Computed values

a hydrogen-like model (on r2SCAN's band mass) run on SrNb8O14 (Pbam, #55), interstitial H (H(i)) (remark: a hydrogen-like estimate) finished: donor ionization energy = 0.03 eV, deepest defect level measured from the nearest band edge = 0.03 eV
a hydrogen-like model (on r2SCAN's band mass) run on B1 MgO, interstitial Na (Na(i)) (remark: a hydrogen-like estimate) finished: donor ionization energy = 0.05 eV, deepest defect level measured from the nearest band edge = 0.05 eV
a hydrogen-like model (on r2SCAN+rVV10's band mass) run on In2SnS (I-42d, #122), interstitial Al (Al(i)) (remark: a hydrogen-like estimate) finished: donor ionization energy = 0.00 eV, deepest defect level measured from the nearest band edge = 0.02 eV
r2SCAN, against HSE06's band edges run on LaYO2(O2) (Cm, #8), Li-for-Y substitution (Li(Y)) finished: donor ionization energy = 4.83 eV, deepest defect level measured from the nearest band edge = 1.80 eV
r2SCAN, against HSE06's band edges run on wurtzite BeO, interstitial C (C(i)) finished: donor ionization energy = 5.33 eV, acceptor level above the VBM = 5.58 eV, deepest defect level measured from the nearest band edge = 4.24 eV
r2SCAN, against HSE06's band edges run on B4C (Cm, #8), interstitial Cl (Cl(i)) finished: donor ionization energy = 0.76 eV, acceptor level above the VBM = 3.04 eV, deepest defect level measured from the nearest band edge = 0.76 eV
r2SCAN, against HSE06's band edges run on Ga2Ti2O7 (P21/c), Co on Ga's site finished: donor ionization energy = 3.94 eV, acceptor level above the VBM = 2.65 eV, deepest defect level measured from the nearest band edge = 2.37 eV
r2SCAN, against HSE06's band edges run on Ag3NSeO3 (R3c, #161), Pd-for-Ag substitution (Pd(Ag)) finished: donor ionization energy = 1.11 eV, deepest defect level measured from the nearest band edge = 0.74 eV, dopant acceptor level above the VBM = 1.75 eV
r2SCAN, against HSE06's band edges run on Al4C2SeS (I-4, #82), Ni-for-Al substitution (Ni(Al)) finished: donor ionization energy = 1.63 eV, acceptor level above the VBM = 1.58 eV, deepest defect level measured from the nearest band edge = 0.71 eV
a hydrogen-like model (on r2SCAN+rVV10's band mass) run on Ga4Sb3As (I-42m, #121), interstitial Cu (Cu(i)) (remark: a hydrogen-like estimate) finished: donor ionization energy = 0.00 eV, deepest defect level measured from the nearest band edge = 0.00 eV
r2SCAN+rVV10, against HSE06's band edges run on trigonal GeSb4Te7, interstitial C (C(i)) finished: donor ionization energy = 0.49 eV, deepest defect level measured from the nearest band edge = 0.01 eV
r2SCAN, against HSE06's band edges run on β-Zn2V2O7 (C2/m, #12), W-for-vanadium substitution (W(V)) finished: donor ionization energy = 0.78 eV, deepest defect level measured from the nearest band edge = 0.78 eV
r2SCAN, against HSE06's band edges run on Al2SbP (I-42d), interstitial N finished: donor ionization energy = 1.69 eV, acceptor level above the VBM = 1.07 eV, deepest defect level measured from the nearest band edge = 0.74 eV
a hydrogen-like model (on r2SCAN's band mass) run on Cu2HgIn2S5 (Cm), Si on Cu's site (remark: a hydrogen-like estimate) finished: donor ionization energy = 0.01 eV
r2SCAN+rVV10, against HSE06's band edges run on galena (PbS) (Fm-3m), interstitial C finished: donor ionization energy = 0.53 eV, acceptor level above the VBM = 0.70 eV, deepest defect level measured from the nearest band edge = 0.28 eV
a hydrogen-like model (on r2SCAN+rVV10's band mass) run on Bi4SiSe7 (P-3m1, #164), interstitial Ag (Ag(i)) (remark: a hydrogen-like estimate) finished: donor ionization energy = 0.00 eV